DFT results

1. one substitutional iridium atom on the titanium sublattice 4.6 Å beneath the Si/Ti-terminated (131) facet of TiSi2 in the C54 structure, unit cell with a < b < c: BEEF-vdW on rescaled rev-vdW-DF2 geometries (remark: the same calculation in rev-vdW-DF2 missed its lab check on pure metals) substitution energy (Ir taken from solid Ir, Ti returned to solid Ti) 0.43 eV